First-principles data

| Crystal | Space group | System | Theory | Result |
|---|---|---|---|---|
| trigonal Sc$_{3}$RuGa$_{3}$Ge$_{2}$ | P31m, #157 | neutral gallium-on-germanium antisite, 54-site supercell | HISS | density of states within about 0.4 eV of the Fermi level 0.177 states/eV per atom |
| monoclinic Bi$_{2}$SSeI$_{2}$ | Pm, #6 | 2D form, 1L | HSEsol | calculated smallest direct gap 2.722 eV |
| Cs2NiCl5 | I4mm | - | r²SCAN+rVV10 | mean electron mass 3.02 m_e |
| tetragonal Co$_{6}$AlSi | P4/mmm, #123 | - | SOGGA | density of states within about 0.4 eV of the Fermi level 1.253 states/eV per atom; spin polarisation near the Fermi level -51.37 %; largest spin moment on one atom 1.520 μB |